Ni6CoFe3 (P21/m), (010) slab, 8.0 Å thick
functional: DFT-PBEsol
magnetic moment: 1.38 μB per atom

CuGa3AsPTe2 (I212121)
functional: PET-MAD-S 1.6+D3(BJ) (machine-learned potential)
volume: 23.9 Å³ per atom

Pd14TiZr (P4/mmm), neutral V_Pd center (site 4 of 5), 32-atom supercell, elemental reference states
functional: r²SCAN-L
remark: doubtful: it includes the strain energy of another functional's geometry
formation energy: 1.23 eV

Si (C2/m), (001) slab, 12.5 Å layer with hydrogen surface passivation
functional: DFT-HSE06
calculated smallest direct gap: 1.272 eV
surface energy relative to the bulk and H2 molecules: 0.080 J/m²
observed: bulk Si (Fd-3m): smallest direct gap = 3.3 eV (approximate direct optical transition threshold)